Compound	Symmetry	Method	Calculated energy gap [eV]
As2Cu2Zr	P-3m1	SOGGA11	0.00